Calculated properties

Within r2SCAN+U, MgZn2Cr3O8 in R-3m is found to have a volume-specific absorption cross-section σ_abs/V of a small sphere in H₂O (400–700 nm) of 1.2 μm²/μm³ and a volume-specific absorption cross-section σ_abs/V of a small sphere in H₂O (700–1350 nm) of 2.6 μm²/μm³.

Within DFT-r2SCAN, Zr6Zn2In in Immm is found to have an In 5p electron count per atom (filled states) of 2.7 and an In 5p-band center vs. E_F (occupied states) of -2.11 eV.